Computed values

With r2SCAN, we obtain for CuCoSiS4 [Imma] a mean energy of the filled sulfur 3p states measured from the valence band edge of -4.18 eV.

With r2SCAN, we obtain for lanthanum zinc indium sulfide (LaZnInS3) [Pnma] a mean energy of the filled indium 5s states measured from the valence band edge of -2.86 eV, a 5p-projected electron count per In site in the occupied bands of 1.0, a 3p-projected electron count per S site in the occupied bands of 4.8 and a mean energy of the filled sulfur 3p states measured from the valence band edge of -2.80 eV.